Computed values

a Ga dangling bond with two As and one O back-bond near the Al$_2$O$_3$/cation-terminated In$_{0.5}$Ga$_{0.5}$As(001) interface (0.5 Å into the In0.5Ga0.5As from interface 1, the upper cation-terminated (001) face of In0.5Ga0.5As against Al2O3, total charge 0, reaction: Ga-H + H′2 → Ga-H′ + HH′) was studied in DFT-HSE06 (remark: one path at one site in one model; not checked against measurements), where its E$_{TS}$ − E$_{IS}$ equals 1.30 eV, its barrier height for the reverse reaction equals 1.24 eV and its total-energy change from initial to final state equals 0.06 eV. one HCl molecule on free-standing monolayer h-BN with a triangular 16-atom hole (ten B and six N) whose 12 rim atoms are replaced by O (the two faces of the relaxed defect are inequivalent, one labelled upper) was studied in RPBE-D3(0) on r²SCAN+rVV10 geometries (remark: r2SCAN+rVV10 missed its lab check on the few such cases measured; partly strain, at r2SCAN+rVV10's lattice constant; only a gas that has settled in a well meets a barrier), where its energy at the translocation transition state relative to the isolated gas species and membrane equals -0.209 eV. Co(CO)$_3$(NO)* ⟶ Co(CO)$_3$* + NO* on Al/Co-terminated CoAl(110) with an H areal density of 4.4 atoms per nm² (slab area 0.91 × 10⁻¹⁴ cm² per cell) was studied in optB88-vdW//rev-vdW-DF2 (remark: the same calculation in rev-vdW-DF2 missed its lab check on clean surfaces' barriers; the program warned about an electronic state), where its activation energy from the adsorbed reactant equals 0.82 eV and its transition-state energy relative to the gas-phase reactant equals -2.08 eV. Within a mean-field microkinetic model on optB88-vdW//rev-vdW-DF2 (worse than guessing on published processes), thermal atomic layer deposition of iridium on the Ir(100) surface from Ir(EtCp)(chd) followed by O$_3$ and then H$_2$ (doses: 10 Pa for 2 s then 100 Pa for 10 s then 100 Pa for 10 s, with 5 s purges, chd: 1,3-cyclohexadiene) (remark: this model missed its lab check; the model has no sink for the precursor's carbon, so any that stays limits growth) is found to have an ALD window lower temperature limit, 50–400 °C scan of 50 °C. Within DFT-HSE06, interstitial O near the β-Ga$_2$O$_3$($\bar{2}$01)/a-Al$_2$O$_3$ interface (4.2 Å into the β-Ga2O3 from interface 1, bonded to 2 O at charge +2, bonded to 3 Ga at charge -2) (remark: one site in one model; not converged with the cell's size; this method missed its lab check) is found to have an effective correlation energy U for defect charge q = -1 of -0.73 eV. Within rev-vdW-DF2, the (CH$_3$)$_3$CNH* fragmentation step giving CH$_3$C(CH$_3$)NH* + CH$_3$* on a HfN(100) slab with an Hf/N mixed termination (remark: this method missed its lab check) is found to have an activation energy from the adsorbed reactant of 1.37 eV. The band of the skeletal bend at CH bonded to two C and Hf (the lower in wavenumber of 2 such; 2 modes per cell) at the reacting site after the step O-Hf(C5H5)(NMe2)(OH)* + H2O → O-Hf(C5H5)(OH)2* + HNMe2 (earlier: HfCp(NMe2)3 binds at O-H and loses NMe2 as HNMe2, then H2O replaces the grafted group's NMe2 with OH, releasing HNMe2) on low-cristobalite SiO$_2$(101) (single-silanol coverage: 4.9 nm⁻²) (computational cell 1.6 nm² in area) was studied in DFT-PBEsol (remark: not checked against measurements; the product may have lower forms; rough, from few k-points), where its IR intensity per cell summed over both in-plane directions equals 5.0 km/mol. Mo on Ge's site in rutile GeO2 [P42/mnm] (charge +1, spin 1/2, about D2h symmetry, nucleus: Ge with 6 O at 1.87 to 1.94 Å, 3.47 Å from the atom with the most spin, mean of 4 alike) was studied in DD-PBE0 on HSE06 geometries, where its ⁷³Ge quadrupolar coupling constant equals 18.6 MHz and its site spin magnetisation (Voronoi-cell integration) equals 0.005 electrons. Within LAK on r²SCAN geometries, an In atom (bonded to 6 O; 3.83 Å from the defect) at an O vacancy (charge 0; the missing O was bonded to 2 In and 2 Zn; nearest metals In at 1.6 Å, Zn at 1.9 Å, In at 2.2 Å, Zn at 2.7 Å and In at 3.8 Å) in amorphous In-Zn oxide (In:Zn = 5:1) (remark: such values missed their lab check, which had only other elements; a learned potential made the glass; it may ionize in a larger cell) is found to have a C_Q (e²qQ/h) of ¹¹⁵In of -178 MHz. Within HSE06//r²SCAN+rVV10, the reaction O(surface) + 2 HF(g) → 2 F(surface) + H2O(g) on rearranged form of fluorinated wurtzite ZnO(10-10), with F, after replacing 0.7 O per nm² by 2 F each (1.34 nm² cell) (remark: not checked against measurements) is found to have a mean ΔE$_{rxn}$ from zero up to this coverage of -0.66 eV. Within DFT-HSE06, a complex of O in an interstitial position and Ti substituting for Si in 4H-SiC (ground-state structure at each charge state q) (remark: not checked against measurements) is found to have a charge-state +1 relaxation volume, Fermi level pinned to the valence band edge of 14.1 Å3, a defect relaxation volume in charge state +1 at E$_F$ = E$_{CBM}$ of 14.5 Å3, a change in formation energy per unit tensile biaxial strain in the (001) plane for charge state +1 with the Fermi level at the valence band maximum of -561 meV/%, a rate of change of the formation energy with uniaxial-stress tensile strain along [100], q = +1, Fermi energy at the valence band edge, lowest value over orientations of -274 meV/% and an upper limit over orientations of the formation energy vs. tensile strain slope, uniaxial stress along [100], charge +1, Fermi energy at the valence band edge of -119 meV/%. Pt on Zr's site in monoclinic ZrO2 [P21/c] (charge -1, spin 1/2, about C1 symmetry, nucleus: Zr with 7 O at 1.99 to 2.32 Å, 3.97 Å from the atom with the most spin) was studied in DFT-HSE06 (remark: hardly checked against measurements for such a metal; this charge is never the stable one; the isotropic part is numerically unsure by about 3 MHz; the isotropic part lacks core polarization), where its ⁹¹Zr principal hyperfine coupling constant of smallest magnitude equals -2.72 MHz, its ⁹¹Zr hyperfine interaction tensor eigenvalue of second-largest magnitude equals -3.90 MHz and its A(⁹¹Zr) principal value (largest in magnitude) equals -7.15 MHz.